First-principles data

Calculations on monoclinic Al$_4$PAs$_3$ in Cm, no. 8 (-2.25% (001) biaxial strain) with PBE0@PBE yield a calculated smallest direct gap of 3.166 eV.